Computed values

With rev-vdW-DF2, we obtain for Si2H6 adsorbed on Mo(110) precovered with 6.2 I per nm² (1.12 nm² cell) (remark: it may split as it lands) a net Bader charge on the adsorbate of -0.03 e, a work function change on adsorption of 0.01 eV and a highest harmonic wavenumber of the adsorbate of 2166 cm-1.
Calculations on Zr(NMe2)4 adsorbed on α-cristobalite SiO2(101) with 4.9 single silanols per nm² (coverage 0.61 per nm², intact) with r2SCAN+rVV10 (remark: at best metastable, as a reacted form is lower in r2SCAN+rVV10) yield a net Bader charge on the adsorbate of 0.18 e and a vacuum level shift on adsorption of -0.91 eV.
Calculations on BH3 adsorbed on hydroxylated anatase TiO2(001), with 4.7 terminal OH per nm² (coverage 0.78 per nm², intact) with r2SCAN+rVV10 (remark: the real surface's reconstruction is left out; at best metastable, as a reacted form is lower in r2SCAN+rVV10) yield a net Bader charge on the adsorbate of 0.13 e and a vacuum level shift on adsorption of 0.19 eV.
Calculations on TiCpCl2 adsorbed on Al-terminated γ-TiAl(110) with rev-vdW-DF2 yield a net Bader charge on the adsorbate of -0.75 e, a work function change on adsorption (one adsorbate per 1.37 nm²) of -0.15 eV and a highest harmonic wavenumber of the adsorbate of 3166 cm-1.